According to r2SCAN+rVV10, cesium iron tin telluride (CsFeSnTe$_{3}$) (Fmmm) has a magnetic moment of 0.0 μB per atom.

At the r2SCAN+rVV10 level, ordered Ba$_{0.5}$Sr$_{0.5}$S$_{2}$ (C2) shows a magnetic moment of 0.0 μB per atom.

According to r²SCAN, sodium platinum thallium boride (NaPt$_{6}$TlB$_{2}$) (P6/mmm) has a magnetic moment of 0.0 μB per atom.

At the r2SCAN+rVV10 level, silver bromide (AgBr$_{9}$) (C2) shows a magnetic moment of 0.0 μB per atom.